Computed values

Crystal & Symmetry & System & Theory & Remark & Total net spin on gallium atoms [electrons] & Total net spin on indium atoms [electrons] & Total net spin on nitrogen atoms [electrons] & Total net spin on oxygen atoms [electrons] & Total net spin on zinc atoms [electrons] \\
\hline
InGaZnO$_4$ & P2/m & N at an interstitial site, Ga and Zn ordered in rows, charge +1, spin 1, about Cs symmetry & HSE06 & this charge is never the stable one & 0.01 & 0.07 & 1.20 & 0.73 & 0.00 \\